DFT results

| compound | system | functional | remark | net Bader charge of the tantalum atom in the ground state [e] | Ta Bader charge (core-hole state, incl. hole charge) [e] |
|---|---|---|---|---|---|
| clean Ta(110) | surface Ta atom (bonded to 10 Ta, and to Al of the adsorbate; level with the adsorbate-free surface's top heavy atom) beside reacted AlMe3 (split into C2H5Al (on Ta), H (on Ta) and CH3 (on Ta)), coverage 0.81 × 10¹⁴ cm⁻² | r2SCAN on r2SCAN+rVV10 geometries | other products may be lower | -0.27 | -1.17 |